Computed values

## low-cristobalite SiO2(101) (single-silanol coverage: 4.9 nm⁻²), band of the symmetric N-C stretch of CH3 bonded to N (mixed with the rock of CH3 bonded to N; Si-N stretch of N bonded to two C and Si; the higher in wavenumber of 2 such; one mode per cell) at the reacting site after the step O-H* + SiMe2(NMe2)2 → O-SiMe(NMe2)2* + CH4, 1.6 nm² cell
PBEsol results
remark: such values missed their lab check in r2SCAN+rVV10; the product may have lower forms
ω_harm: 997 cm⁻¹